First-principles data

Q: What does SCAN give for a sheet of BiSbTe3 (R3m) (2-layer-thick film)?
A: The effective mass of electrons is 0.09 mₑ.

Q: What does DFT-LDA give for Ge2SeTe (Cm) (remark: doubtful)?
A: The effective mass of electrons is 0.21 mₑ.

Q: What does DFT (PBEsol) give for ScGaY2N4 (scandium gallium yttrium nitride) (Pm)?
A: The effective mass of electrons is 0.40 mₑ.

Q: What does DFT (PBEsol) give for a sheet of Bi2STe2 (R3m) (1 layer thick)?
A: The effective mass of electrons is 0.10 mₑ.

Task: estimate the DFT-LDA result for KRb2Au3Sb2 (potassium rubidium gold antimonide) (R-3m).
Answer: effective mass of electrons 0.16 mₑ

Task: estimate the r2SCAN+D3(BJ) result for Ga2SeTe (P63mc) (remark: doubtful).
Answer: effective mass of electrons 0.30 mₑ

Q: What does rVV10 give for a sheet of ClF4Ge4N (Cm) (1 layer thick) (remark: doubtful)?
A: The effective mass of electrons is 2.06 mₑ.

Q: What does PBEsol+D3(BJ) give for a sheet of dithallium oxide (R-3m) (1 layer thick)?
A: The effective mass of electrons is 0.12 mₑ.

Q: What does DFT (PBEsol) give for Cl2F2MnZn (Cmmm)?
A: The effective mass of electrons is 0.62 mₑ.

Q: What does r2SCAN+D3(BJ)-ATM give for Ge2O12Si3Zr (P1)?
A: The effective mass of electrons is 0.59 mₑ.

Q: What does DFT (PBEsol) give for KNaZn2F6 (potassium sodium zinc fluoride) (Fm-3m)?
A: The effective mass of electrons is 0.44 mₑ.

Q: What does r2SCAN+D3(BJ) give for Ga8SSe6Te (Cm)?
A: The effective mass of electrons is 0.19 mₑ.

Task: estimate the DFT (PBEsol) result for a sheet of 3R-tungsten(IV) sulfide (2-layer-thick film) (remark: doubtful).
Answer: effective mass of electrons 0.66 mₑ

Q: What does DFT-LDA give for HfS2Se2Zr (P2/m) (remark: doubtful: the gap is so narrow that the bands may be inverted)?
A: The effective mass of electrons is 0.37 mₑ.

Task: estimate the r2SCAN+D3(BJ) result for a sheet of Bi3SbTe6 (Cm) (1 layer).
Answer: effective mass of electrons 0.11 mₑ

Q: What does rev-vdW-DF2 give for a sheet of chromium silicon tritelluride (R-3) (1 layer thick)?
A: The effective mass of electrons is 0.64 mₑ.

Task: estimate the DFT (PBEsol) result for a sheet of O3Pb4S.
Answer: effective mass of electrons 0.40 mₑ

Q: What does WC give for CdMg2ZnSe4 (cadmium magnesium zinc selenide) (P-42m)?
A: The effective mass of electrons is 0.13 mₑ.

Q: What does DFT (PBEsol) give for O7Sc2SiTi (Cm) (remark: doubtful)?
A: The effective mass of electrons is 3.40 mₑ.

Task: estimate the rev-vdW-DF2 result for a sheet of BN (P-6m2) (2 layers).
Answer: effective mass of electrons 0.94 mₑ

Task: estimate the DFT (PBEsol) result for Bi4BrI3Se4 (Pm).
Answer: effective mass of electrons 0.27 mₑ

Task: estimate the optB88-vdW result for CdS3SeZn3 (Cm).
Answer: effective mass of electrons 0.13 mₑ

Task: estimate the rSCAN result for Mg3SeO6 (R-3).
Answer: effective mass of electrons 0.54 mₑ

Task: estimate the DFT (PBEsol) result for HfSnS4 (hafnium tin sulfide) (Imma) (remark: doubtful: the gap is so narrow that the bands may be inverted).
Answer: effective mass of electrons 0.16 mₑ

Task: estimate the DFT (PBE) result for Hf2ZrSnO8 (I-42m).
Answer: effective mass of electrons 0.86 mₑ

Task: estimate the DFT (PBEsol) result for Na3LiO2 (Pn-3m).
Answer: effective mass of electrons 0.37 mₑ

Q: What does DFT-LDA give for CuGaW2O8 (copper gallium tungsten oxide) (C2/c)?
A: The effective mass of electrons is 1.73 mₑ.

Q: What does DFT-LDA give for a sheet of BiSb3Sn2Te8 (Pm) (2-layer-thick film)?
A: The effective mass of electrons is 0.09 mₑ.

Q: What does LDA (VWN) give for a sheet of Mo2SSeTe2?
A: The effective mass of electrons is 0.71 mₑ.

Task: estimate the DFT (PBE) result for HfO6PbSrTi (Pmmm).
Answer: effective mass of electrons 0.78 mₑ

Task: estimate the DFT (PBEsol) result for GaAl4Sb5 (gallium aluminum antimonide) (R3m).
Answer: effective mass of electrons 0.07 mₑ

Q: What does DFT (PBE) give for Br4Cl2CsRbSn (I-4m2)?
A: The effective mass of electrons is 0.48 mₑ.